Simulation summary

* F dopant at the O site of amorphous Ga-Zn-O with cation ratio Ga:Zn = 2:1, at an O site originally bonded to Zn at 1.93 Å, Ga at 1.93 Å, Ga at 1.95 Å, Zn at 2.08 Å, Fermi level at the conduction band minimum, against ½F2 and ½O2: HISS (remark: a learned potential made the glass; not checked against measurements; one site in one model; may include the glass's own relaxation) energy of formation for charge state +1 0.27 eV, energy of formation for charge state -1 -0.11 eV
* bare amorphous Al2O3, surface Al atom (bonded to 3 O, and to O of the adsorbate; 0.6 Å below the adsorbate-free surface's top heavy atom) beside reacted H2O (split into OH (on Al) and H (on O)), coverage 0.90 per nm²: PBEsol ΔSCF on r2SCAN+rVV10 geometries (remark: one small patch, and a learned potential made the glass; its calibration, in a metal, may not carry over; other products may be lower) BE(Al 2p3/2) relative to E$_{vac}$ of the surface prior to adsorption (single-line experimental calibration) 79.99 eV
* reduced-density amorphous InGaZnO$_{4}$ (ρ = 4.75 g cm⁻³), 96 O atoms, defect-free, melt-quenched sample 3: r2SCAN with semicore states (remark: such values missed their lab check; a learned potential made the glass) mean absolute ¹⁷O quadrupolar coupling constant C_Q over all sites 4.35 MHz, mean absolute ¹⁷O quadrupolar coupling constant C_Q over the 70 sites coordinated by 3 metal atoms 4.93 MHz, mean absolute ¹⁷O quadrupolar coupling constant C_Q over the 26 sites coordinated by 4 metal atoms 2.81 MHz
* gas-phase CrOF$_{3}$ fragmenting into CrOF$_{2}$ and atomic fluorine: CCSD(T)//ωB97X-D3(BJ) (remark: not checked against measurements; some of this molecule's thresholds have a large triples correction) dissociation energy at 0 K 3.66 eV